Computed values

Co1 Pd1 (112̄0) surface [R3̄m, rhombohedral], film 4.0 angstroms in thickness; PBE; surface energy γ 1.75 J/m2
Cd2 S1 Te2 Zn1 (010) surface [Cm, monoclinic], film 8.8 angstroms in thickness; LDA (remark: doubtful: it includes the strain energy of another functional's geometry); surface energy γ 0.38 J/m2
Co1 Fe1 (110) surface [Pm3̄m, cubic], film 15.4 angstroms in thickness; EAM (force field); surface energy γ 1.75 J/m2
SrRuO3 [Pnma], (001) surface, 8.3 Å film; PBEsol; surface energy γ 1.26 J/m2